First-principles data

Compound & System & Theory & Mean length of the stretching bonds [Å] \\
\hline
α-cristobalite SiO2(101) with 4.9 single silanols per nm² & band of the O-H stretch of weakly hydrogen-bonded OH bonded to Si (the higher in wavenumber of 2 such; 3 modes per cell) at the reacting site before the step O-H* + HfI4 → O-HfI3* + HI, 1.6 nm² cell & DFT-PBEsol & 0.979 \\